Computed values

## monoclinic Ga2O3, lithium–lithium complex (LiGa–LiGa), q = -1, S = 1/2, 4-fold and 4-fold coordinated Ga sites with mean O–Ga distances of 1.84 and 1.84 Å, approximate C2 symmetry
r2SCAN on HSE06 geometries results
total net spin on gallium atoms: -0.02 electrons
total net spin on lithium atoms: -0.01 electrons
total net spin on oxygen atoms: 1.02 electrons

## hexagonal GaN, manganese–hydrogen complex (Mn_{Ga}–H_{i}), defect charge 0, electron spin 5/2, point symmetry close to C_3v
PBEsol on HSE06 geometries results
total net spin on gallium atoms: 0.16 electrons
total net spin on hydrogen atoms: 0.14 electrons
total net spin on manganese atoms: 4.15 electrons
total net spin on nitrogen atoms: 0.56 electrons